Computed values

Task: estimate the DFT-PBEsol result for SnGeN2 (space group Ima2).
Answer: enthalpy of formation -0.01 eV/atom

Q: What does DFT-PBEsol give for a neutral selenium monovacancy (V_Se) (site 2 of 3) in Sn4S5Se3 (space group Cm) (cell size N_atoms = 24)?
A: The mean outward relaxation of the nearest neighbours around the defect is 0.049 angstrom and the maximum host-atom displacement Δr_max is 0.547 angstrom.

Q: What does HSE03 give for the (11-20) facet of VSe (space group P63/mmc) (film thickness 7.3 Å) (remark: not the ground state)?
A: The largest local spin magnetic moment μ_spin is 2.548 μB.

Task: estimate the DFT-PBEsol result for a (001)-oriented slab of NiSi (approximately 11 Å thick, with Co on the outermost Ni sites).
Answer: average DOS within approximately ±0.2 eV of the Fermi level 0.364 states/eV per atom

Task: estimate the DFT-PBE result for Ta6SnGe (space group Pm-3) (remark: doubtful).
Answer: average DOS within approximately ±0.4 eV of the Fermi level 0.882 states/eV per atom

Q: What does HSE06@PBE give for a neutral cadmium-on-selenium antisite defect (Cd_Se) in Cd3S2Se (space group P3m1) (cell size N_atoms = 24)?
A: The calculated largest energy gap near the Fermi level is 1.845 eV.

Task: estimate the r2SCAN+rVV10 result for a nanosheet of GeSb2Te4 (space group R3m) (layer count 1) (remark: doubtful).
Answer: electron affinity 4.11 eV

Task: estimate the DFT (LDA) result for Br substituting for S (next to 3 Ti) in TiSnS4 (space group P-3m1) (under -1.2% of biaxial strain in the (0001) plane, 1 in 16) (remark: doubtful).
Answer: net μ_spin per cell 0.000 μB and largest local spin magnetic moment μ_spin 0.000 μB